Task: estimate the DFT (PBEsol) result for TiWRh₂ (P4/mmm, #123).
Answer: enthalpy of formation -0.43 eV atom⁻¹

Q: What does r2SCAN meta-GGA give for NaCuSe (P4/nmm, #129)?
A: The enthalpy of formation is -0.73 eV atom⁻¹.